Calculated properties

amorphous phase of Si4O5N2, reaction Si-O + HBr → Si-Br + H-O of one molecule with one Si-O bond, product, one typical site with d(Si–O) = 1.61 Å and ∠Si–O–Si = 149° before reaction, attacked Si bound to 3 O + 1 N, leaving O to 2 Si by r2SCAN+rVV10 (remark: a learned potential made the glass; the attacked bond doesn't fully break) -> attacked-Si Bader charge 3.14 e, net Bader charge on the departing O -1.54 e, Bader charge of the molecule-derived Br -0.70 e, Bader charge of the transferred hydrogen 0.68 e
β-Ga2O3 in C2/m, No. 12, substitutional Ca impurity at the Ga site complexed with a substitutional N impurity at the O site, charge +3, spin 1/2, on the O site with 3 Ga at a mean 1.91 Å and the Ga site with 6 O at a mean 2.00 Å, about C1 symmetry, nucleus: Ga with 5 O at 1.84 to 2.15 Å, 2.72 Å from the atom with the most spin by PBEsol on HSE06 geometries (remark: the isotropic part lacks core polarization) -> Fermi contact term for ⁶⁹Ga 22.8 MHz, axial hyperfine coupling constant b of ⁶⁹Ga (with A∥ = a + 2b) 2.30 MHz
one S atom on free-standing graphene with a four-atom hole (one C and its three neighbours) by rev-vdW-DF2 on r2SCAN+rVV10 geometries (remark: barely checked against measurements) -> energy required to remove the atom from its most stable site to the free-atom state 4.78 eV, lowest-energy-site energy relative to adsorption on the pristine layer -3.95 eV
diamond (C), Ir on a lattice site, net spin moment: 1 μB for charge 0, 0 μB for charge -1 by HSE (remark: such values missed their lab check) -> emission bandwidth at 0 K for electron capture by a center of charge 0 0.20 eV, free-to-bound emission linewidth at 0 K (hole capture in charge state -1) 0.17 eV